| compound | symmetry | system | functional | result |
|---|---|---|---|---|
| trigonal Ga2AlSb3 | P3m1, no. 156 | Al_Sb[0] (next to 3 Al and 1 Ga), 24-atom cell | revPBE | calculated HOMO-LUMO energy gap ΔE_HL 0.000 eV |
| triclinic BiSi31 | P1, no. 1 | - | WC | calculated HOMO-LUMO energy gap ΔE_HL 0.000 eV |
| TiSi4C5 | R3m | N substituting for C (site 4 of 5), 6.67% N | DFT (PBEsol) | calculated HOMO-LUMO energy gap ΔE_HL 0.000 eV |
| monoclinic Ga4Al2As5N | Pm, no. 6 | v_As[0] (site 2 of 5), 24-atom cell | DFT (PBEsol) | calculated HOMO-LUMO energy gap ΔE_HL 0.000 eV |
| monoclinic WMo3S5Se3 | Cm, no. 8 | v_S[0] (site 2 of 5), 24-atom cell | rev-vdW-DF2 | calculated HOMO-LUMO energy gap ΔE_HL 0.196 eV |
| InAlO3 | R32 | N substituting for O (4-fold site), 4.17% N | HSE06@PBE | calculated HOMO-LUMO energy gap ΔE_HL 2.089 eV; net magnetic moment of the simulation cell (spin only) 1 μB; largest on-site spin moment 0.247 μB |
| monoclinic Ga5As4Sb | Cm, no. 8 | Si_Ga (site 5 of 5), 1 in 15 | DFT-LDA | calculated HOMO-LUMO energy gap ΔE_HL 0.000 eV |
| 2H-WS2 | - | W_S[0], 24-atom cell | rev-vdW-DF2 | calculated HOMO-LUMO energy gap ΔE_HL 0.000 eV |